First-principles data

isolated system of one neutral argon atom and one neutral hafnium atom, lowest electronic state found, positive if the Hf end is positive by scalar-relativistic r²SCAN → dipole moment (3.5 Å apart) -0.83 D
non-crystalline Ga-Zn oxide of metal composition Ga:Zn = 5:1, O atom (bonded to 3 Ga; 3.86 Å from the defect) at interstitial H (charge -1; as H on metal; nearest metals Zn at 1.7 Å, Ga at 1.7 Å, Zn at 3.1 Å, Ga at 3.2 Å and Zn at 3.2 Å) by r2SCAN (remark: such values missed their lab check; a learned potential made the glass; usually not the lowest form at this charge; includes a lasting rearrangement of the glass) → quadrupole coupling C_Q of ¹⁷O 3.00 MHz, field-gradient asymmetry η 0.75
monoclinic HfO2 (P21/c), W on Hf's site next to interstitial O, in its lowest form at each charge by DD-r²SCAN (remark: not checked against measurements) → lowest principal value of the elastic dipole (positive if it expands the crystal) (charge 0) -12.6 eV, middle principal value of the elastic dipole (positive if it expands the crystal) (charge 0) -6.5 eV, highest principal value of the elastic dipole (positive if it expands the crystal) (charge 0) 3.1 eV
bare CoSi2(111) slab whose topmost trilayer is Si–Co–Si, Cl atom (bonded to Si and Co of the surface) of reacted SiH2Cl2 (split into ClH2Si (on Co and Si) and Cl (on Co and Si)), coverage 0.91 per nm² by r²SCAN ΔSCF on r²SCAN+rVV10 geometries (remark: its lab check passed, but had no case like this; other products may be lower) → core-level Cl 2p3/2 binding energy (from the Fermi level, calibrated to one measured line) 198.77 eV
H atom transfer from adsorbed CHOH to the Al-terminated Al3Ti(110) surface, leaving HCO* by harmonic transition-state theory on RPBE//rev-vdW-DF2 → log10 of the forward rate constant in s⁻¹ (200 °C) 6.7, log10 of the forward rate constant in s⁻¹ (300 °C) 7.7, log10 of the forward rate constant in s⁻¹ (400 °C) 8.4, log10 of the backward rate constant in s⁻¹ (300 °C, per site at unit coverages) 2.9
MoPt2 (Immm), (011) top surface, current in that plane and perpendicular to [100], single crystal with fully diffuse surfaces by PBEsol + a Boltzmann size-effect model (remark: not checked against measurements; its bulk resistivity comes from a calculation that missed its lab check; the lattice has imaginary phonons at 295 K in one or more functionals) → thin-film resistivity at 295 K (5 nm thick) 37.7 μΩ cm, thin-film resistivity at 295 K (10 nm thick) 30.7 μΩ cm, thin-film resistivity at 295 K (20 nm thick) 27.1 μΩ cm
orthorhombic Hf0.5Zr0.5O2(100) on amorphous SiO2, Hf atom (bonded to 6 O at 1.93 to 2.31 Å; 2.0 Å from the defect's centre; 1.4 Å into the orthorhombic Hf0.5Zr0.5O2 from the interface) at an O vacancy (charge 0; 1.8 Å into the orthorhombic Hf0.5Zr0.5O2 from the interface) in a stack by PBEsol ΔSCF on HSE06 geometries (remark: atoms' shifts narrowly missed their lab check; one small model of the interface; the alloy is an ordered stand-in; the frozen core made Hf's shifts 21% too large in test molecules) → core-level Hf 4f binding-energy shift (relative to the mean line inside the orthorhombic Hf0.5Zr0.5O2 without the defect) -0.53 eV, initial-state part of the Hf 4f shift (relative to the mean line inside the orthorhombic Hf0.5Zr0.5O2 without the defect) -0.18 eV, final-state (screening) part of the Hf 4f shift (relative to the mean line inside the orthorhombic Hf0.5Zr0.5O2 without the defect) -0.35 eV
WO3(001) (monoclinic, clean surface), ordered monolayer of the carboxylic acid C19H38O2 (R-COOH → RCOO* + H*, R = octadecyl, H* on a surface anion), 1.84 molecules per nm², 1 per cell by BEEF-vdW on rev-vdW-DF2 geometries (remark: not checked against measurements; protons moved, so the layer isn't quite the equation's product) → reaction energy per molecule (from the uncoated surface and the gas, negative if favourable) -2.01 eV
SiOCH, modeled as methylated amorphous SiO2 with 2.8 Si-CH3 and 1.4 OH per nm², reaction [C4H9O3P]H* + Hf(NMe2)4 → [C4H9O3P]Hf(NMe2)3* + HNMe2 (Hf(NMe2)4 = tetrakis(dimethylamido)hafnium) at a full inhibitor layer of butylphosphonic acid (bound by BuPO3H2 + OH* → PC4H10O3* + H2O; 0.7 per nm²), 1.45 nm² cell, gas at 10 Pa by transition-state theory on optB88-vdW//r²SCAN+rVV10 (remark: not checked against measurements; from a constrained structure, not a true saddle; one patch of a glass that a learned potential made; the slab may have a lower form; with estimated vibrations) → log10 of the rate constant of the reaction from the adsorbed state in s⁻¹ (250 °C) 12.0, log10 of the reverse rate constant in s⁻¹ (250 °C) -2.1, log10 of the reaction probability per collision (250 °C) 0.0
amorphous InGaZnO4 (cooled at 3 K/ps), mean spectrum of 8 random O atoms, defect-free, quenched sample 4, 1 eV broadening, energy scale calibrated to ZnO's measured peak by r²SCAN with a full core hole (remark: such values missed their lab check; a learned potential made the glass) → onset of the O K-edge absorption (where the cross-section reaches 0.25 Mb) 532.20 eV, centroid of the O K-edge absorption (over 528 to 548 eV) 538.55 eV, peak energy of the O K-edge absorption (the only peak) 534.3 eV
non-crystalline In–Ga–Zn oxide with [In]:[Ga]:[Zn] = 4:1:1, Ga atom (neighbours O at 1.82, 1.82, 1.84 and 1.96 Å; nearest metal Zn at 2.95 Å; 2.44 Å from the defect) at interstitial H (charge +1; as a hydroxyl; nearest metals Ga at 2.4 Å, In at 2.7 Å, In at 2.7 Å, Ga at 2.9 Å and Ga at 3.1 Å) by LAK ΔSCF on r²SCAN geometries (remark: not checked against measurements; a learned potential made the glass; without the cell's charged background, about 0.2 eV higher per unit of positive charge) → core-level Ga 2p binding-energy shift (relative to its element's mean in the defect-free film) 0.32 eV
monoclinic Ga2O3, Mg_{Ga}–V_{O}, in its lowest form at each charge by HSE06 (remark: its two charges lie on unlike sites or axes; not checked against measurements) → transition level above the valence band top at a hydrostatic volume change of -1.5% (+1/-1) 2.963 eV, transition level above the valence band top at a hydrostatic volume change of +1.5% (+1/-1) 3.087 eV, transition level above the valence band top at -2% biaxial strain in the (001) plane (+1/-1) 2.917 eV, transition level above the valence band top at +2% biaxial strain in the (001) plane (+1/-1) 3.060 eV, transition level above the valence band top at -1% strain under uniaxial stress along [100] (+1/-1) 3.056 eV, transition level above the valence band top at +1% strain under uniaxial stress along [100] (+1/-1) 2.994 eV
an O vacancy with added H near the interface of amorphous HfO2 on amorphous InGaZn4O7, 1.8 Å into the amorphous InGaZn4O7 from interface 1 by HSE06 (remark: one site in one model; the passivant doesn't stay bonded at the defect) → net spin moment (charge state +3) 0.00 μB, length of the H atom's shortest bond, to O (charge state +3) 1.001 Å, intrinsic atomic orbital (IAO) charge of the H atom (charge state +3) 0.36 e
(111) surface of CaF2, ligand transfer F* + HBr → Br* + HF, which hands Br to a top Ca atom (originally bonded to 7 F), 1.52 nm² cell by transition-state theory on r²SCAN+rVV10 (remark: this method missed its lab check on barriers; a barrierless path may exist; a higher saddle may lie on the way; the products lie above the transition state; the saddle covers only a later part of the step) → log10 of the rate constant of crossing the barrier in s⁻¹ (from the start of the path, 150 °C) 11.2, log10 of the rate constant of crossing the barrier in s⁻¹ (from the start of the path, 250 °C) 11.4, log10 of the rate constant of crossing the barrier in s⁻¹ (from the start of the path, 350 °C) 11.6
non-crystalline In-Zn oxide of metal composition In:Zn = 5:1, O atom (bonded to 3 In and 1 Zn; 3.26 Å from the defect) at interstitial H (charge -1; as a hydroxyl; nearest metals In at 2.7 Å, In at 2.8 Å, In at 2.8 Å, In at 2.8 Å and In at 2.9 Å) by HSE06 on r²SCAN geometries (remark: such values missed their lab check; a learned potential made the glass; metals trap two of the electrons, and in HSE06 such forms are almost never as stable as charge +1; includes a lasting rearrangement of the glass) → quadrupole coupling C_Q of ¹⁷O 3.22 MHz
reaction HI* → H* + I* on Al/Ni-terminated NiAl(110) precovered with 10.7 O per nm², 0.94 nm² cell by RPBE//rev-vdW-DF2 (remark: the surface itself rearranges; the saddle is mainly another motion than the bond's breaking) → reverse activation barrier from the separately adsorbed products 1.15 eV